First-principles data

compound & symmetry & method & remark & result \\
\hline
monoclinic NiAu2F8 & P21/c & DFT-HSE06 & - & electronic contribution to the dielectric constant 2.73; optical index n 1.65; birefringence δ 0.210; R (below E_g) 0.060; electronic polarisability 13.2 Å³ per formula unit \\
trigonal BaSr2MgSi2O8 & P-3m1 & DFT-r2SCAN & - & electronic contribution to the dielectric constant 3.14; ionic part of the relative permittivity 12.4; optical index n 1.77; birefringence δ 0.039; R (below E_g) 0.078; electronic polarisability 18.3 Å³ per formula unit \\
SrV(AsO4)2 & C2/m & r2SCAN+U and HSE06 & has imaginary modes & electronic contribution to the dielectric constant 3.51; optical index n 1.87; birefringence δ 0.116; R (below E_g) 0.092; electronic polarisability 17.7 Å³ per formula unit; max. polar LO freq. 947 cm⁻¹ \\
tetragonal Na2CdSnS4 & I-4 & r2SCAN and r2SCAN+rVV10 & - & electronic contribution to the dielectric constant 4.24; ionic part of the relative permittivity 3.33; optical index n 2.06; birefringence δ 0.004; R (below E_g) 0.120; electronic polarisability 25.7 Å³ per formula unit \\